{"compound": "TiN(001)/a-HfO2/TiN(001) stack with 5.2 extra O atoms per nm²", "system": "F on O's site (1.9 Å into the amorphous HfO2 from the electrode's outer plane; nearest its centre are F at 0.0 Å, Ti at 1.9 Å and Hf at 2.6 Å) in a stack", "method": "PBEsol on r²SCAN geometries", "remark": "atoms' shifts narrowly missed their lab check; one small model of the interface; the stack has a lower, rebuilt form", "initial-state Ti 2p binding-energy shift caused by the defect (one atom 1.9 Å from the defect's centre) [eV]": 0.55, "initial-state Hf 4f binding-energy shift caused by the defect (one atom 2.6 Å from the defect's centre) [eV]": 0.12, "initial-state O 1s binding-energy shift caused by the defect (one atom 2.7 Å from the defect's centre) [eV]": 0.10, "initial-state O 1s binding-energy shift caused by the defect (one atom 2.8 Å from the defect's centre) [eV]": 0.12, "initial-state N 1s binding-energy shift caused by the defect (one atom 2.8 Å from the defect's centre) [eV]": 0.11, "initial-state N 1s binding-energy shift caused by the defect (mean over 2 atoms 2.9 Å from the defect's centre) [eV]": 0.10}